Within rev-vdW-DF2, the reaction Co(CO)3(NO)* → Co(CO)2(NO)* + CO* on Si-terminated CoSi2(111) precovered with 3.6 CO per nm² (supercell area of 1.12 nm²) is found to have a transition-state Co–C bond length for the bond being broken of 2.50 Å, a magnitude of the imaginary frequency at the transition state in the rigid-slab approximation of 147 cm⁻¹, a net Bader charge of the adsorbate at the transition state of -1.29 e and a ZPE difference between transition state and initial state of -0.04 eV. Within RPBE//rev-vdW-DF2, HCOOH* dissociation to HCOO* + H* on CH2CHCHCH2/Mo(110) with 1.8 CH2CHCHCH2 species/nm² (supercell area of 1.12 nm²) (remark: not checked against measurements; the layer has a lower arrangement that the search missed) is found to have an energy of reaction with all species adsorbed separately of -1.28 eV. Within G0W0@ωB97X-D3(BJ)//ωB97X-D3(BJ), gaseous CoHF (name: fluorohydridocobalt) (remark: not checked against measurements) is found to have an IE of occupied level 7, numbered from the top with degenerate levels merged of 15.0 eV, an IE of occupied level 8, numbered from the top with degenerate levels merged of 15.7 eV, an IE of occupied level 9, numbered from the top with degenerate levels merged of 16.5 eV and an IE of occupied level 10, numbered from the top with degenerate levels merged of 34.9 eV. An added N atom (bonded to 3 Pt at 1.96 to 1.98 Å and 1 Hf at 2.22 Å; 0.9 Å outside the electrode's outer plane) at interstitial N (0.9 Å outside the electrode's outer plane) in a stack of a-HfO2 with Pt(111) top and bottom electrodes was studied in LAK ΔSCF on r2SCAN geometries (remark: atoms' shifts narrowly missed their lab check; one small model of the interface; the stack has a lower, rebuilt form; the oxide's binding energies are probably too high), where its N 1s CEBE (zero at E_F, scale calibrated to one measured line) equals 397.12 eV. an unsupported (101) nanosheet comprising 6 cationic layers of t-Hf0.5Zr0.5O2 (P42/nmc) (indexed on a 3.6 × 3.6 × 5.2 Å cell, Hf and Zr in alternate planes, with 2 H2O taken up on each face, doped with 2 Y for Hf and 1 O vacancy per 45 Å² cell, dopants in the second cation layer at the face with the higher vacuum level before doping) was studied in r2SCAN+rVV10 (remark: not checked against measurements), where its site-averaged yttrium effective coordination number equals 7.5, its average length of the bonds formed by yttrium equals 2.336 Å, its mean Y Bader charge equals 2.26 e, its Y–Y NN distance equals 3.56 Å, its minimum Y–oxygen vacancy separation equals 4.01 Å and its mean bond-vector change far from the dopant atoms equals 0.06 Å. the reactant complex for gas-phase oxidative addition of Cl2 to Pt(CH3)2(CO) to give Pt(CH3)2Cl2(CO) (spin singlet) was studied in ωB97X-D3(BJ), where its ΔS(298 K, 1 bar) relative to separated reactants equals -143.5 J/(mol K) and its Hirshfeld fragment charge (first reactant) equals -0.15 e. Within r2SCAN, a normal Ge–Ge bond in the vicinity of the Ge(001)-GeO2 interface (model no. 2) (0.0 Å into the Ge from interface 1, total charge 0, reaction: Ge-Ge + H2 → Ge-H + H-Ge) (remark: one path at one site in one model; not checked against measurements) is found to have an activation energy of the forward reaction of 2.13 eV, a reverse activation energy of 1.59 eV and an energy change of the reaction (products minus reactants) of 0.54 eV. A Ga atom (bonded to 5 O; 2.34 Å from the defect) at interstitial H (charge -1; as a hydroxyl; nearest metals Ga at 2.3 Å, In at 2.7 Å, Zn at 2.7 Å, In at 2.9 Å and In at 3.0 Å) in amorphous phase of In-Ga-Zn-O with 2:1:3 cation stoichiometry was studied in HSE06 on r2SCAN geometries (remark: such values missed their lab check; a learned potential made the glass; the structure isn't a minimum in HSE06; it may ionize in a larger cell; metals trap two of the electrons, and in HSE06 such forms are almost never as stable as charge +1), where its ⁷¹Ga quadrupolar coupling constant C_Q equals -15.2 MHz. Within r2SCAN ΔSCF on r2SCAN+rVV10 geometries, an F atom (bonded to Hf of the surface) of intact adsorbed ClF3 on amorphous HfO2 with 6.7 F per nm² (coverage 0.84 per nm²) (remark: not checked against measurements; one small patch, and a learned potential made the glass; the surface is metastable, as it has a lower form; partly dissociated, with a bond stretched by over 18%; at best metastable, as a reacted form is lower) is found to have a ΔBE(F 1s) vs. F bonded to Cl at 1.71 Å in ClF3(g) of -2.74 eV, an initial-state part of the F 1s shift (relative to F bonded to Cl in gaseous ClF3, 1.71 Å from its heavy neighbour) of -1.02 eV and a final-state (screening) part of the F 1s shift (relative to F bonded to Cl in gaseous ClF3, 1.71 Å from its heavy neighbour) of -1.72 eV. Within B2GP-PLYP-D3(BJ)//ωB97X-D3(BJ), the gas-phase ion-pair formation e⁻ + Ti(MeCp)H3 → Ti(MeCp)H2⁺ (rearranged) + H⁻ + e⁻ (remark: not checked against measurements) is found to have a 0 K thermochemical threshold energy of 8.22 eV. An F atom (bonded to 2 Cu of the surface) of adsorbed atomic F on clean (100) surface of copper (surface concentration Γ = 0.99 nm⁻²) was studied in RPBE ΔSCF on r2SCAN+rVV10 geometries (remark: not checked against measurements), where its F 1s binding energy shift relative to F bonded to H in gas-phase HF (work function of the adsorbate-free surface added) equals -7.11 eV. A complex of a substitutional Zn dopant and a Ta vacancy in Ta in Im-3m (most stable configuration on the diffusion path) was studied in PBEsol (remark: a rival form or path lies close; this method missed its lab check), where its relaxation volume equals -11.7 Å³. A neutral As atom on P's site in clean InP(110) (1.47 nm² cell) was studied in r2SCAN+rVV10, where its mean As–host bond length ⟨d⟩ at a site in the outermost atomic layer equals 2.61 Å, its ⟨d(As–host)⟩ for As in atomic layer 2 equals 2.62 Å, its mean distance from As in the third atomic layer to its bonded host neighbours equals 2.62 Å, its average As bond length to host neighbours, 4th atomic layer equals 2.61 Å and its average As–host bond length for As in the sixth atomic layer equals 2.61 Å. An O atom (bonded to 1 In, 1 Ga and 2 Zn; 2.83 Å from the defect) at interstitial H (charge +1; as a hydroxyl; nearest metals Ga at 2.4 Å, Zn at 2.5 Å, Ga at 2.8 Å, Zn at 2.9 Å and Ga at 3.1 Å) in amorphous phase of In-Ga-Zn-O with 3:2:1 cation stoichiometry was studied in HSE06 on r2SCAN geometries (remark: such values missed their lab check; a learned potential made the glass), where its C_Q(¹⁷O) equals 1.51 MHz. Within ωB97M-V//ωB97X-D3(BJ), the gas-phase dissociative ionization e⁻ + Y(NEtMe)2(OH) → Y(NEtMe)(OH)⁺ (rearranged) + NEtMe + 2 e⁻ (remark: not checked against measurements) is found to have a 0 K thermochemical threshold energy of 8.65 eV. An In atom (bonded to 5 O; 3.44 Å from the defect) at interstitial H (charge +1; as a hydroxyl; nearest metals Zn at 2.6 Å, In at 2.6 Å, Ga at 2.6 Å, In at 2.7 Å and Zn at 2.8 Å) in am-InGaZnO4 was studied in r2SCAN (remark: not checked against measurements; a learned potential made the glass; includes a lasting rearrangement of the glass; without the cell's charged background, about 0.2 eV higher per unit of positive charge; with the core hole its sign may differ), where its initial-state chemical shift of the In 1s binding energy from its mean in the defect-free film equals 0.06 eV and its initial-state In 1s core-level binding energy shift relative to the same atom in the defect-free structure equals -0.01 eV.